{"compound": "m-zirconium dioxide", "system": "N_i, charge 0, spin 1/2, about C1 symmetry, nucleus: Zr with 7 O at 2.10 to 2.32 Å and 1 N at 2.20 Å, 2.2 Å from the atom with the most spin", "method": "DD-PBE0 on HSE06 geometries", "remark": "this charge is never the stable one; the isotropic part lacks core polarization", "axial ⁹¹Zr hyperfine coupling b (A∥ = a + 2b) [MHz]": -0.86}